DFT results

Formula & Space group & Case & Method & Remark & Axial ⁹¹Zr hyperfine coupling b (A∥ = a + 2b) [MHz] \\
\hline
monoclinic zirconium(IV) oxide & P2$_1$/c & complex formed by Cl at the O position and Ta at the Zr position, charge 0, spin 1, on the O site with 3 Zr at a mean 2.09 Å, about C1 symmetry, nucleus: Zr with 6 O at 2.03 to 2.26 Å and 1 Cl at 2.61 Å, 3.63 Å from the atom with the most spin & HSE06 & hardly checked against measurements for such a metal; the isotropic part lacks core polarization & -0.48 \\